Calculated properties

| compound | symmetry | system | functional | remark | result |
|---|---|---|---|---|---|
| GaAlSe3 | Cc, monoclinic | - | r2SCAN+rVV10 | - | 1D u_rms(Ga) at 298 K 0.104 Å; 1D u_rms(Al) at 298 K 0.102 Å; 1D u_rms(Se) at 298 K 0.105 Å |
| tilasite (CaMg(AsO4)F) | - | Mo substituting for As | DD-RSH-CAM | - | ε(0/−) − Ev 6.68 eV; Ec − ε(0/−) 2.15 eV |
| Pt2Au3 | R-3m | - | r2SCAN meta-GGA | - | principal component of the electric field gradient at the platinum site -6.54 ×10²¹ V/m²; EFG asymmetry parameter η at the Pt site 0.00 |
| interface of AlGaN (Al fraction 0.25) with InAlN (In fraction 0.375) grown on ZnO(0001) | - | - | HSE06 + spin-orbit coupling | the electron barrier from the first layer into the second missed its lab check | calculated bandgap of In0.375Al0.625N 2.892 eV |
| melt-quenched amorphous Ta28.57O71.43 | - | Ag interstitial, site-averaged | HSE06 hybrid DFT | this method failed its lab check; a learned potential made the glass; only 2 of 6 sites gave a value | Hubbard correlation energy U_eff of the center with charge +1 3.71 eV; Hubbard correlation energy U_eff of the center with charge 0 -0.64 eV |
| NiPt6In | P4/mmm, tetragonal | - | r2SCAN meta-GGA | - | average Bader volume per Ni atom 9.9 Å^3; average Bader volume per Pt atom 16.6 Å^3; average Bader volume per In atom 12.6 Å^3 |
| TaNi8 | I4/mmm, tetragonal | - | r2SCAN + spin-orbit coupling | - | magnetocrystalline anisotropy K 0.056 MJ/m³; magnetocrystalline energy 0.0044 meV per magnetic atom |
| zinc blende GaAs | - | Cl interstitial | HSE06 hybrid DFT | - | ε(+/−) − Ev 1.00 eV; Ec − ε(+/−) 0.35 eV |
| SmBiO3 | C2/m, monoclinic | - | HSE06 hybrid DFT | 4f levels left out | calculated Eg^SOC 3.11 eV; calculated Eg^dir (with SOC) 3.30 eV |
| Ge4As2Te7 | R-3m | electrons | r2SCAN + spin-orbit coupling | The undoped crystal's own electrons and holes change the coefficient by 10 μV/K or more up to 10¹⁹ per cm³ at 300 K, up to 10²⁰ at 600 K and up to 10²⁰ at 900 K, and the second set's often at heavier doping and lower temperature too. Those values, of which some even have their sign reversed, hang on the gap, and on giving electrons and holes the same relaxation time. r2SCAN can close a real gap | Seebeck coefficient at 600 K and a carrier concentration of 1e+18 cm⁻³ 78 uV/K; Seebeck coefficient at 600 K and a carrier concentration of 1e+19 cm⁻³ 21 uV/K; Seebeck coefficient at 600 K and a carrier concentration of 1e+21 cm⁻³ -106 uV/K |
| Li4Pt2CdZn | P-4m2, tetragonal | - | r2SCAN meta-GGA | - | principal component of the electric field gradient at the platinum site 2.89 ×10²¹ V/m²; EFG asymmetry parameter η at the Pt site 0.74 |
| ScGa7N8 | Cm | Ga on N's site, site 2a at 0.69 0 0.0, in the growth that favours it most | r2SCAN with HSE06 band edges | further charges may be stable | energy of formation for net charge +4 with the electron chemical potential at the VBM -1.39 eV; energy of formation for net charge +3 with the electron chemical potential at the VBM 0.28 eV; energy of formation for net charge +2 with the electron chemical potential at the VBM 1.04 eV |